Calculated properties

In the lab, BaSeO3 (P21/m) shows a formation enthalpy of -1040.6 kJ/mol (single crystal, 298 K). According to PBEsol, BaSeO3 (P21/m) has a ΔH_f of -2.00 eV per atom.
At the PET-MAD-S 1.6 (machine-learned potential) level, Ba4HgCdSn2 (#166) shows a ΔH_f of -0.69 eV per atom.
At the PET-MAD-S 1.6 (machine-learned potential) level, Cd3F2Br4 (#139) shows a ΔH_f of -1.44 eV per atom.
According to PBEsol+D3, CuBiSCl2 (Cmcm) (remark: doubtful: it includes the strain energy of another functional's geometry) has a ΔH_f of -0.70 eV per atom.
At the MACE-MPA-0 (machine-learned potential) level, Li6MnCl8 (#225) shows a ΔH_f of -1.78 eV per atom.
In experiments on SiO2 (alpha, P3121), the formation enthalpy is -910.94 kJ/mol (298 K). According to LDA, β-quartz SiO2 has a ΔH_f of -3.14 eV per atom.
According to RPBE, SrLa2In (#225) has a ΔH_f of -0.15 eV per atom.
According to r²SCAN, Bi4Sb2STe8 (C2/m) (remark: doubtful: it includes the strain energy of another functional's geometry) has a ΔH_f of -0.23 eV per atom.
At the PBE level, InGa4Al3As8 (#6) (remark: doubtful: it includes the strain energy of another functional's geometry) shows a ΔH_f of -0.37 eV per atom.
According to r²SCAN, Eu3Zn6As4P2 (#12) (remark: doubtful: it includes the strain energy of another functional's geometry) has a ΔH_f of -0.84 eV per atom.
At the PBEsol level, ordered Sc0.5In0.5N (#59) shows a ΔH_f of -0.95 eV per atom.
According to r²SCAN, CsRb4Ca2As3 (#139) has a ΔH_f of -0.73 eV per atom.